PBEsol on HSE06 geometries gives an O-on-N substitution complexed with a Zr-on-Al substitution in 2H-aluminum nitride (charge -1, spin 1/2, about Cs symmetry, nucleus: Al with 4 N at 1.85 to 1.89 Å, 3.32 Å from the atom with the most spin, mean of 2 alike) a quadrupole coupling eQVzz/h of ²⁷Al of -2.31 MHz and a net spin on the atom (in its Voronoi cell) of 0.007 electrons.